CuAlTe2 (space group I-42d), neutral Cu vacancy
functional: DFT (r2SCAN)
vacancy-induced Δμ_tot: 0.00 μB

Ta3Fe3AlSi5 (space group No. 71)
functional: DFT (r2SCAN)
mass density: 9.25 g cm⁻³
E_hull (compound itself excluded from the hull): 9 meV per atom
cohesive energy (E_coh): 5.84 eV per atom
Fermi-level density of states: 0.45 per eV per atom

Ta2WB2 (space group P4/mbm)
functional: DFT (r2SCAN)
shear elastic modulus: 224 GPa
Young's modulus (Y): 539 GPa

YHf3Ir2 (space group Pmc21), (012) surface
functional: DFT (r2SCAN)
surface energy: 1.81 J m⁻²

ordered Zr0.125Ti0.875N (space group No. 225)
functional: DFT (r2SCAN)
shear elastic modulus: 189 GPa
Young's modulus (Y): 465 GPa

In8Te12S3 (space group No. 15)
functional: r²SCAN+rVV10
formation enthalpy: -0.46 eV per atom

Ag2HgSiSe3S (space group P1)
functional: DFT (r2SCAN)
cell volume per atom: 24.6 Å^3/atom

Zr15WO32 (space group No. 121)
functional: DFT (r2SCAN)
compression modulus: 184 GPa

SmPdSn (space group No. 62), neutral Pd-site vacancy
functional: DFT (r2SCAN)
remark: 4f moments left out
vacancy-induced Δμ_tot: 0.00 μB

Nd3TiSb5 (space group P63/mcm), (11-21) surface
functional: DFT (r2SCAN)
surface energy: 0.74 J m⁻²

ScTaO4 (space group C2/m)
functional: DFT (r2SCAN)
mass density: 5.87 g cm⁻³
E_hull (compound itself excluded from the hull): 30 meV per atom
cohesive energy (E_coh): 7.32 eV per atom

Ba15Cu32SnO32 (space group I-4m2), (101) surface
functional: DFT (r2SCAN)
surface energy: 0.75 J m⁻²